{"formula": "GdBi3O4Cl4", "sg": "P4mm", "case": "temperature: 300", "xc": "Boltzmann equation in r2SCAN+U+rVV10", "mean phonon linewidth normalized by frequency (Γ/ω) at room temperature in r2SCAN+U with dispersion corrections [%]": 2.4, "coherence fraction κ_C/κ_L at room temperature (r2SCAN+U, BTE) [%]": 7.88}